Computed values

RPBE//r²SCAN+rVV10 predicts that the reaction Al-O-H* + GaMe3 → Al-O-GaMe2* + CH4 (next cycle's ligand exchange; following O-H* + AlMe3 → O-AlMe2* + CH4 and then O-AlMe2* + H2O → O-AlMe(OH)* + CH4 and then O-AlMe(OH)* + H2O → O-Al(OH)2* + CH4; the grafted Al is bonded to one O and one OH of the surface) on α-cristobalite SiO2(101) with 4.9 single silanols per nm² (1.63 nm² cell) (remark: r2SCAN+rVV10 missed its lab check on barriers; the reference surface relaxed to a lower form; the starting fragment isn't quite the equation's) has an activation energy E_a measured from the adsorbed state of 0.31 eV, a TS energy relative to isolated reactants of 0.10 eV and an activation barrier for the reverse reaction, starting from the adsorbed products of 1.55 eV.